Calculated properties

Am6VO12 (R-3) was studied in HSE, where its calculated VBM–CBM gap equals 0.0 eV.
Ba2CoTiO6 (C2/m, #12) was studied in r2SCAN+U shifted to the HSE06 gap, where its index of refraction at 21° to the b-axis for a wavelength of 589 nm equals 2.51, its refractive index for 589 nm light polarised at an angle of 29° to the a-axis equals 2.55 and its refractive index (589 nm, 43° from c) equals 3.33.
La2MgCoSb (P4/mmm) was studied in r2SCAN+rVV10, where its average net Bader charge per La atom equals 1.16 e, its average net Bader charge per Mg atom equals 1.40 e, its average net Bader charge per Co atom equals -1.98 e and its average net Bader charge per Sb atom equals -1.73 e.
Y2Co5Ga4 (Fmmm, #69) was studied in r²SCAN, where its magnetic moment per atom equals 0.4 μB/atom.
Pr2MoC2 (P42/mnm, #136) was studied in r²SCAN, where its ε2 at 0.5 eV excluding the intraband (Drude) term equals 34, its ε2 at 0.75 eV excluding the intraband (Drude) term equals 41, its ε2 at 1 eV excluding the intraband (Drude) term equals 41, its ε2 at 1.25 eV excluding the intraband (Drude) term equals 25, its ε2 at 1.5 eV excluding the intraband (Drude) term equals 23 and its ε2 at 2 eV excluding the intraband (Drude) term equals 15.
Ba2Ru2As2N (C2/m, #12) was studied in r²SCAN, where its ρλ along the worst axis equals 73.1 ×10⁻¹⁶ Ω m².
Cs2U2O5F2 (C2/m, #12) was studied in r2SCAN+U shifted to the HSE06 gap, where its refractive index nb at 589 nm equals 1.79, its index of refraction at 589 nm almost perpendicular to the ab-plane equals 1.82 and its refractive index for 589 nm light polarised at an angle of 6° to the a-axis equals 1.86.
Within r²SCAN, TaRu (Cmmm, #65) is found to have an average net Bader charge per Ta atom of 1.20 e and an average net Bader charge per Ru atom of -1.20 e.